Compound & Space group & System & Functional & Ionization energy [eV] \\
\hline
potassium vanadium oxide (K$_{2}$V$_{3}$O$_{8}$) & #100 & (100)-oriented surface, terminated by O over K, from the bulk band edges & HSE & 6.25 \\
(20$\bar{1}$) monoclinic BiScO$_{3}$ surface & - & terminated by a half layer of Sc over Bi, from the bulk band edges & r²SCAN & 5.02 \\
(110) BaSF surface & #12 & terminated by Ba over F, from the bulk band edges & HSE & 4.33 \\
Zn$_{2}$MoO$_{4}$(SeO$_{3}$) & #4 & (001)-oriented surface, terminated by ZnO over O, from the bulk band edges & r²SCAN & 7.91 \\
Ga4As3P & P-43m & (110) surface, ending in Ga2As2 over Ga2AsP, from the bulk band edges & HSE & 5.38 \\
barium strontium manganese selenide (BaSrMnSe$_{3}$) & #62 & (001)-oriented surface, terminated by Mn over Se, from the bulk band edges & r²SCAN+rVV10 & 5.01 \\
CuIn2PS2 & I-4m2 & (116) surface, ending in InS over CuP, from the bulk band edges & HSE & 5.49 \\
(112) SrCuPS$_{4}$ surface & #82 & terminated by S over 2 S, from the bulk band edges & r²SCAN+rVV10 & 5.21 \\
C12H8Hg2I4N6 & P-1 & (11-1) surface, ending in H (out of CH3) over CH2 (out of CH3), 2 C, CN, CH, NI (out of HgNI), C, N, N, C, HgN (out of HgNI) and I, from the bulk band edges & HSE & 6.29 \\
(001) Ba$_{7}$B$_{4}$S$_{13}$ surface & #15 & terminated by a half layer of S over S, from the bulk band edges & r²SCAN+rVV10 & 5.49 \\
BaCaAs2 & P-6m2 & (10-10) surface, ending in Ca over 2 As, from the bulk band edges & HSE & 2.59 \\
MgCd2ZnTe4 & I-4 & (001) surface, ending in Cd (out of MgCd) over 2 Te, from the bulk band edges & HSE & 5.62 \\